Calculated properties

Al1 Sc2 Si2 [Immm], wavelength: 633, thickness: 10 | PBEsol, from the optical spectrum | free-carrier plasma energy 4.18 eV
Ba1 Cu2 K1 P2 [P-3m1] | r²SCAN+rVV10, from the optical spectrum | free-carrier plasma energy 3.49 eV
ScAlTe [P4/nmm] | r²SCAN+rVV10, from the optical spectrum | free-carrier plasma energy 4.75 eV
PtB [P63/mmc] | r²SCAN, from the optical spectrum | free-carrier plasma energy 7.25 eV
ThTe [Fm-3m] | r²SCAN+rVV10, from the optical spectrum | free-carrier plasma energy 5.30 eV
CaW2B6 [Immm] | r²SCAN, from the optical spectrum | free-carrier plasma energy 4.62 eV
Ca1 Cu2 Si2 [I4/mmm] | r²SCAN+rVV10, from the optical spectrum | free-carrier plasma energy 5.97 eV
B2 Lu1 Ru1 [Pnma], wavelength: 633, thickness: 10 | r²SCAN, from the optical spectrum | free-carrier plasma energy 2.20 eV
Li3 Zn1 [R-3m] | r²SCAN, from the optical spectrum | free-carrier plasma energy 5.80 eV
rutile-type ruthenium dioxide, wavelength: 633, thickness: 200 | PBEsol, from the optical spectrum | free-carrier plasma energy 3.65 eV [expt.: plasma energy 5.22 eV (Drude term of Drude-Lorentz fit, bulk)]
Li1 Mg2 Pt1 [Fm-3m], wavelength: 800, thickness: 10 | PBEsol, from the optical spectrum | free-carrier plasma energy 6.75 eV
Ca1 Pd2 Sn1 [Fm-3m] | r²SCAN, from the optical spectrum | free-carrier plasma energy 6.42 eV
Pd1 Y3 [Pnma] | r²SCAN, from the optical spectrum | free-carrier plasma energy 1.57 eV
Li2Mg3Hg3 [P63/mcm] | r²SCAN, from the optical spectrum | free-carrier plasma energy 5.74 eV
I2 Se1 Y3 [R-3m] | r²SCAN+rVV10, from the optical spectrum | free-carrier plasma energy 3.72 eV
Ba2Pt4Sb2S [P-3m1], wavelength: 633, thickness: 10 | PBEsol, from the optical spectrum | free-carrier plasma energy 3.58 eV